According to r²SCAN, orthorhombic cadmium diphosphide (+2.4% biaxial strain in the (001) plane) has an E_strained − E_unstrained of 8.273 meV atom⁻¹ and an average in-plane normal stress (+ tensile, − compressive) of 2.318 GPa. According to r²SCAN, wolframite-type scandium niobate (-2% uniaxial strain along [001]) has an E_strained − E_unstrained of 3.175 meV atom⁻¹ and a σ_uniaxial (tensile > 0) of -4.342 GPa. According to r2SCAN-L, ordered Al₀.₅Sc₀.₅N (space group #12) (-3% biaxial strain in the (100) plane) has an E_strained − E_unstrained of 34.12 meV atom⁻¹ and an average in-plane normal stress (+ tensile, − compressive) of -18.80 GPa. At the r²SCAN level, C₂SiZr (space group #186) (-1.5% biaxial strain in the (0001) plane) shows an E_strained − E_unstrained of 6.457 meV atom⁻¹ and an average in-plane normal stress (+ tensile, − compressive) of -5.253 GPa.